CaCu₆Ga₁₂ (R-3m); r²SCAN; real permittivity ε′ at 633 nm: -31; imaginary dielectric function ε2(633 nm): 31
Ba2In3Bi2 (C2/m); r2SCAN+rVV10; real permittivity ε′ at 633 nm: 3.2; imaginary dielectric function ε2(633 nm): 16